Calculated properties

monoclinic PtCuZn3 (C2/c, no. 15), (001) surface plane, 8.7 Å film | GGA-PBEsol (remark: doubtful) | near-Fermi-level density of states (DOS, window half-width ≈ 0.2 eV) 0.355 states/eV per atom
Sc4Co3Zn (P4/mmm), Cu substituting for Zn, 1 in 4 | r²SCAN+rVV10 | near-Fermi-level density of states (DOS, window half-width ≈ 0.4 eV) 0.501 states/eV per atom | spin polarization ratio near the Fermi energy 13.59 % | highest spin moment of any atom 1.197 μB